DFT results

Calculations on InGaAlN3 in Cm with SevenNet-0 (machine-learned potential) yield a bulk modulus of 164 GPa.

Calculations on As2 Ba3 Bi1 in No. 189 with PET-OMAD-S+D3(BJ) (machine-learned potential) yield a bulk modulus of 35 GPa.

With EAM (force field), we obtain for Cu1 Pt2 W1 in No. 123 a bulk modulus of 188 GPa.

With PET-OMat-S (machine-learned potential), we obtain for Al1 Co10 Ti1 in No. 44 a bulk modulus of 169 GPa.

Calculations on AgCu2Al in I4/mmm with MACE-MPA-0 (machine-learned potential) yield a bulk modulus of 115 GPa.

With GFN1-xTB (tight binding), we obtain for Pd7 Zn1 in No. 139 a bulk modulus of 119 GPa.

Calculations on Ag1 In2 P1 Se2 in No. 119 with GGA-PBEsol yield a bulk modulus of 58 GPa.

Calculations on La1 Lu1 O8 Ta2 in No. 5 with GGA-PBEsol yield a bulk modulus of 156 GPa.

With GGA-PBEsol, we obtain for Ge1 Mg1 O4 Zn1 in No. 74 a bulk modulus of 177 GPa.

With GGA-PBEsol, we obtain for Cd2 Ir1 in No. 225 a bulk modulus of 109 GPa.

With r²SCAN, we obtain for SrMg2Zr3N6 in C2/m a bulk modulus of 175 GPa.

With PET-OMat-S (machine-learned potential), we obtain for Au1 Sb2 Sn1 in No. 65 a bulk modulus of 54 GPa.

With PET-OMAD-S (machine-learned potential), we obtain for Sb1 Ti1 Zn2 in No. 123 a bulk modulus of 98 GPa.

Calculations on NaLi5 in P-62m with GGA-PBEsol yield a bulk modulus of 12 GPa.

With GGA-PBEsol, we obtain for Al3 Cu1 Ru2 in No. 65 a bulk modulus of 188 GPa.

Calculations on Al2 As4 B1 In1 in No. 160 with MACE-MPA-0 (machine-learned potential) yield a bulk modulus of 71 GPa.

Calculations on Co2 Cr1 in No. 71 with r²SCAN (remark: doubtful) yield a bulk modulus of 111 GPa.

Calculations on K2 Nb1 O6 Ti1 in No. 225 with GGA-PBEsol yield a bulk modulus of 172 GPa.

Calculations on Bi1 Li1 O6 Sc2 in No. 146 with BEEF-vdW yield a bulk modulus of 106 GPa.

With PET-OMAD-S (machine-learned potential), we obtain for Al2 Ga1 In1 P4 in No. 115 a bulk modulus of 77 GPa.

Calculations on Pt2 Ru1 Zn1 in No. 123 with GGA-PBEsol yield a bulk modulus of 252 GPa.

With SevenNet-l3i5 (machine-learned potential), we obtain for C4 Hf1 Ta1 V2 in No. 65 a bulk modulus of 277 GPa.

With HSE, we obtain for Ga1 In2 Mg2 Ru1 in No. 12 a bulk modulus of 83 GPa.

With PET-OMat-S (machine-learned potential), we obtain for Ca3 Ni2 O5 in No. 71 a bulk modulus of 109 GPa.

Calculations on HfPt2Se5Te in Cm with rVV10 yield a bulk modulus of 38 GPa.

Calculations on Cu4 Sc1 Ti1 Zr6 in No. 107 with PET-MAD-S 1.6 (machine-learned potential) yield a bulk modulus of 93 GPa.

Calculations on Ag2 Ca1 In1 in No. 123 with GAM yield a bulk modulus of 37 GPa.

Calculations on HfTi3S3Se5 in P3m1 with rVV10 yield a bulk modulus of 38 GPa.

With GGA-PBEsol, we obtain for Ba4 C3 Ir2 N1 Pt2 in No. 69 a bulk modulus of 100 GPa.

With EAM (force field), we obtain for Al3 Mo1 in No. 194 (remark: doubtful: the cell is unstable against strain in DFT) a bulk modulus of 67 GPa.

With GGA-PBEsol, we obtain for LaGdCo6B4 in P6/mmm a bulk modulus of 215 GPa.

Calculations on Ag2 Be1 S4 Sn1 in No. 121 with PET-OMat-S (machine-learned potential) yield a bulk modulus of 59 GPa.